DFT results

With r²SCAN+U, we obtain for Ca1 Ni1 O6 Ta1 Y1 (space group P2<sub>1</sub>, No. 4) a bulk modulus of 172 GPa.